Calculations on Na_Ta in a-Ta2N (mean over sites) with PBEsol on r²SCAN geometries (remark: not checked against measurements; a learned potential made the glass; other atoms move most in some hops; some hops end in hardly any well; only 1 site gave a value; sites were chosen for an easy hop of the host's atom) yield a barrier to hop into a neighbouring Ta vacancy of 0.42 eV.

With r2SCAN, we obtain for an O atom (bonded to 4 In; 3.57 Å from the defect) at interstitial H (charge -1; as a hydroxyl; nearest metals In at 2.6 Å, In at 2.7 Å, In at 2.8 Å, In at 2.9 Å and In at 3.0 Å) in amorphous In2O3 (a-In2O3) (remark: such values missed their lab check; a learned potential made the glass; metals trap two of the electrons, and in HSE06 such forms are almost never as stable as charge +1; includes a lasting rearrangement of the glass) a quadrupole coupling C_Q of ¹⁷O of 4.36 MHz and a field-gradient asymmetry η of 0.11.

Calculations on S at the Σ5 (210)[001] symmetric tilt grain boundary in fcc Ir (1.21 solute atoms per nm²) with PBEsol (remark: the same calculation in r2SCAN missed its lab check) yield a segregation energy from its most stable site in bulk Ir (negative if bound) (most stable site) of -1.91 eV.

With DD-PBE0, we obtain for substitutional Cl at the O site in amorphous InGaZnO4 quenched at 270 K/ps (Fermi level at the conduction band minimum, against ½Cl2 and ½O2) (remark: a learned potential made the glass; not checked against measurements) a standard deviation over sites of the formation energy (charge +1) of 0.77 eV.